First-principles data

compound, case, functional, remark, +1/-1 CTL referenced to the VBM of amorphous Si₃N₄ [eV]
N vacancy near the interface of SiO₂ on Si₃N₄, "5.0 Å from interface 2 in a-Si₃N₄, coordinated by 3 Si", r²SCAN, one site in one model; the glass itself may hold the carrier; the same calculation in HSE06 missed its lab check, 0.78